{"compound": "NaH", "space_group": "Fm-3m", "method": "DFT-r2SCAN", "E_form [eV/atom]": -0.29, "expt.": "formation enthalpy = -13.7 kcal/mol, or -0.297 eV/atom (rock-salt, 298 K)"}
{"compound": "rhombohedral InCrB2O6", "space_group": "R-3, rhombohedral", "method": "r2SCAN+U", "calculated smallest direct band-gap energy Eg,dir [eV]": 3.53}
{"compound": "monoclinic FePO4·2H2O", "method": "r2SCAN+U", "mean Fe on-site force constant [N/m]": 273, "mean H on-site force constant [N/m]": 251, "mean P on-site force constant [N/m]": 973, "mean O on-site force constant [N/m]": 414}
{"compound": "β2-ThNa2F6", "system": "electron carriers", "method": "HSE06+SOC", "Seebeck coefficient S at T = 300 K and doping concentration 1e+18 cm⁻³ [μV/K]": -529, "Seebeck coefficient S at T = 300 K and doping concentration 1e+19 cm⁻³ [μV/K]": -333, "Seebeck coefficient S at T = 300 K and doping concentration 1e+20 cm⁻³ [μV/K]": -156, "Seebeck coefficient S at T = 300 K and doping concentration 1e+21 cm⁻³ [μV/K]": -48}